DFT results

## 4H-SiC with an amorphous Hf₀.₇Ca₀.₃O₁.₇ overlayer
dielectric-dependent PBE0 results
remark: a learned potential made the glass
calculated gate dielectric bandgap: 6.315 eV

## Si(110)/GaAs(110) stack
r2SCAN+rVV10 results
valence band discontinuity ΔE_v (positive if higher in Si): -0.26 eV
expt.: the interface of Si with GaAs: valence band offset = 0.05 eV (in size, photoemission)

## I-42d AgGaTe2(101) on I-42d AgInSe2(101), fit 2
r2SCAN+rVV10 results
remark: not checked against measurements
valence band discontinuity ΔE_v (positive if higher in AgGaTe₂): 0.53 eV
conduction band discontinuity ΔE_c (positive if higher in AgGaTe₂): 0.80 eV

## NiSi(001) contact to Si(001) with tin substituted for silicon at the interface, areal density 1.12 × 10¹⁴ cm⁻²
HSE06 results
remark: the contact is strongly strained; an idealized interface; the same calculation in r2SCAN failed its lab check
segregation energy from bulk Si: -0.66 eV
interfacial segregation energy relative to bulk NiSi: -1.10 eV
ΔE for impurity transfer (bulk Si → bulk NiSi): 0.44 eV

## I-42d AgAlSe2(103) on I-42d AgInS2(103), fit 4
r2SCAN+rVV10 results
remark: not checked against measurements
valence band discontinuity ΔE_v (positive if higher in AgAlSe₂): 0.02 eV
conduction band discontinuity ΔE_c (positive if higher in AgAlSe₂): 1.00 eV

## a-SiO₂/largely crystalline HfO₂ with a dipole layer of mixed oxide, 75% Zr plus 25% Nd
r2SCAN with HSE06's opening results
remark: a learned potential made the glass; 4f levels left out
calculated bandgap (slab calculation): 4.934 eV

## Mo₂N(001)/BAs(100)
r2SCAN+rVV10 results
remark: this method failed a lab check: work of separation
W_sep: 2.67 J m-2

## Si(001)/SiO₂ interface with roughness and interstitial Ni, areal density 1.69 × 10¹⁴ cm⁻²
HSE06 results
remark: an idealized interface; this method failed its lab check
segregation energy from bulk Si: -0.05 eV
upward shift of the SiO₂ band edges relative to silicon caused by the dopant: 0.02 eV